CsGdS2(10-14) (space group R-3m, rhombohedral) (outermost layer S, subsurface CsGd) was studied in r2SCAN+rVV10, where its outer atoms move out from slab middle (S) equals -0.06 Å.

Within r2SCAN+rVV10, chromium antimony triselenide(101) (space group Pnma, orthorhombic) (outermost layer Sb, subsurface a half-occupied layer of Se and Se) is found to have an outer atoms move out from slab middle (Sb) of -0.25 Å.

Within DD-RSH-CAM, C on S's site in 2H-WS2 (space group P63/mmc) (remark: further charges may be stable) is found to have a zero phonon line (electron capture at charge 0) of 0.86 eV, a relaxation energy (electron capture at charge 0) of 0.08 eV, a mean phonon energy (electron capture at charge 0) of 67 meV, a lower bound on the Huang Rhys factor (electron capture at charge 0) of 1.3, a classical barrier to nonradiative capture (electron capture at charge 0) of 1.75 eV and an emission peak if radiative (electron capture at charge 0) of 0.77 eV.

Pb on Bi's site in DyBi2O4I (space group P4/mmm) was studied in r2SCAN with HSE06 band edges, where its unpaired electrons (charge +1) equals 0.00, its unpaired electrons (charge 0) equals 1 and its unpaired electrons (charge -1) equals 0.00.

Within r2SCAN with HSE06 band edges, F_{S} in ordered Mg0.2Zn0.8S (space group P3m1, trigonal) (Wyckoff position 1a at (0, 0, 0.13), chemical potentials most favourable to the defect) (remark: further charges may be stable) is found to have a formation energy with Fermi level at valence band top (charge +1) of -0.07 eV and a formation energy with Fermi level at valence band top (charge -1) of 5.06 eV.

Within r2SCAN with HSE06 band edges, interstitial S in Zn4Se3S (space group R3m) is found to have a unpaired electrons (charge +1) of 1, a unpaired electrons (charge 0) of 0.00 and a unpaired electrons (charge -2) of 0.00.

GdCoC(101) (space group P42/mmc, tetragonal) (outermost layer Co, subsurface Gd and, on the other side, outermost layer Gd, subsurface CoC2) was studied in r²SCAN, where its mean surface energy equals 1.77 J/m² and its mean tensile surface stress averaged over directions equals 1.3 N/m.

Within r²SCAN, the (O_{i}–S_{C}) defect complex in 4H-silicon carbide (remark: S_C–O_i(+2) is lower with its parts further apart) is found to have a transition level above valence band (+2/0) of 0.96 eV.